Simulation summary

With r2SCAN meta-GGA, we obtain for the Ta_Hf defect in hafnium(IV) oxide (Pca21) (net spin 0 μB at charge -3 and 1 μB at charge -4) (remark: such energies were too low in their lab check) a vertical optical ionization energy, electron to the conduction band, initial charge state -4 of 1.42 eV and a vertical transition energy for radiative hole capture, initial charge state -4 of 3.52 eV.

With DD-r2SCAN, we obtain for the Al_In defect in bixbyite diindium trioxide (on the In site with 6 O neighbours at a mean 2.18 Å, net spin 1 μB at charge +1 and 0 μB at charge 0, in a metastable form at charge +1) (remark: the host also self-traps holes; such values missed their lab check) a vertical photoionization energy for hole emission from charge state +1 of 2.22 eV.

Calculations on the B_Si–H_i pair in β-trisilicon tetranitride (P63/m) (net spin 0 μB at charge 0 and 1 μB at charge -1, in a metastable form at charge -1) with r2SCAN meta-GGA (remark: it has rearranged away from the named sites; one charge is never the lowest (negative U); such energies were too low in their lab check) yield a vertical optical ionization energy, electron to the conduction band, initial charge state -1 of 2.01 eV and a vertical transition energy for radiative hole capture, initial charge state -1 of 2.98 eV.

Calculations on the Ag_Ge defect in diamond-cubic germanium (Fd-3m) (net spin 1 μB at charge -2 and 0 μB at charge -3) with HSE06 hybrid DFT (remark: such energies were too low in their lab check) yield a vertical optical ionization energy, electron to the conduction band, initial charge state -3 of 0.11 eV and a vertical transition energy for radiative hole capture, initial charge state -3 of 0.68 eV.